Calculated properties

AlGa₂In₄P₇ (R3m), +1% uniaxial strain along [1-100], other dimensions held by GFN1-xTB (tight binding) → E_strained − E_unstrained 0.817 meV/atom, uniaxial stress (+ tensile, − compressive) 1.087 GPa
AuSi₂ (I4/mmm) by hybrid DFT (HSE06) → N(E) within ~0.2 eV of EF 0.403 states/eV per atom, Fermi-surface average of vF 11.04 10⁵ m/s